Within PBEsol+U, triclinic ZnGa2SeSTe2 [P1] is found to have an electron effective mass m* of 0.14 m0.
rhombohedral MgCdZn3S5 [R3m] was studied in DFT (PBEsol), where its electron effective mass m* equals 0.18 m0.
tetragonal MgAg2SnS4 [I-42m] was studied in vdW-DF, where its electron effective mass m* equals 0.18 m0.
Within BLYP, trigonal Y2In3Ga3N8 [P3m1] is found to have an electron effective mass m* of 0.14 m0.
Within mTASK, monoclinic CsRbAlInO4 [P2/m] is found to have an electron effective mass m* of 0.41 m0.
Within PBEsol+D3, tetragonal Cd2AsI [I-42d] is found to have an electron effective mass m* of 0.08 m0.
Sr2PdPtH8 [C2/m] was studied in DFT (r2SCAN), where its electron effective mass m* equals 0.32 m0.
MgTiN2 [Pmmn] was studied in DFT-LDA (remark: doubtful), where its electron effective mass m* equals 0.30 m0.